Simulation summary

## Ta8Ge (space group I4/mmm)
OFR2 results
remark: doubtful: it includes the strain energy of another functional's geometry
formation enthalpy: -0.05 eV per atom

## Al3Cu2Ni (space group P4mm)
r2SCAN-L results
remark: doubtful: it includes the strain energy of another functional's geometry
formation enthalpy: -0.31 eV per atom